When interstitial Cd (Cd_i) in ordered Mg0.125Cd0.875Te (space group F-43m, #216) (under the most favorable growth conditions for the defect) is calculated with r2SCAN+rVV10 with HSE06 band edges (remark: further charges may be stable), the formation energy with Fermi level in mid gap is 0.88 eV. We ran r2SCAN meta-GGA on Al4Au3CuCa2 (space group P-4m2, #115) and found that its shear modulus is 21.3 GPa and its universal anisotropy index is 1.0.